First-principles data

Within PBE0-D3(BJ)//ωB97X-D3(BJ), the gas-phase dissociation GeMe3(NH2) → GeMe2(NH2) + CH3 (remark: not checked against measurements) is found to have a bond dissociation energy D_0 of 3.22 eV.

The reaction Zr* + 4 F* + C2H6(g) → Zr vacancy + ZrF3(C2H5)(g) + HF(g) at a top Zr atom (originally bonded to 6 F) on β-ZrF$_4$(100) surface (1.54 nm² supercell) was studied in ωB97M-V//r²SCAN+rVV10 (remark: r2SCAN+rVV10 missed its lab check on which materials etch), where its overall reaction energy per atom removed equals 5.90 eV.

SrPt3Al2 (P6/mmm) (r2SCAN structure) was studied in HSE06 + Boltzmann transport with a constant mean free path (remark: the same calculation in r2SCAN missed its lab check; so anisotropic that a polycrystal's value can lie far from the mean), where its ordinary low-field Hall coefficient R$_H$ for B ∥ a at 295 K (negative for electrons) equals 4.16 ×10⁻¹⁰ m³/C, its initial slope dρ_H/dB of the ordinary Hall resistivity at 295 K for B ∥ c (negative if electron-like) equals -8.49 ×10⁻¹⁰ m³/C and its ordinary Hall coefficient R$_0$ in the weak-field limit at 295 K, averaged over directions (negative for electron-like carriers) equals -0.057 ×10⁻¹⁰ m³/C.

Within a mean-field microkinetic model on RPBE//rev-vdW-DF2 (worse than guessing on published processes), thermal ALD of IrAl on Al/Ir-terminated IrAl(110) from Ir(acac)3, then Al(N(CH3)2)3, then H2 (doses: 10 Pa for 2 s then 100 Pa for 10 s then 100 Pa for 10 s, with 5 s purges, acac: acetylacetonate) (remark: this model missed its lab check; the model has no sink for the precursor's carbon, so any that stays limits growth; no growth of IrAl, with solid AlN favoured; that may be false, as this functional puts deposition too far uphill; not yet steady) is found to have a net number of Al atoms deposited per unit area per cycle at 400 °C of 0.015 atoms/nm² and a net number of Ir atoms deposited per unit area per cycle at 400 °C of 0.00 atoms/nm².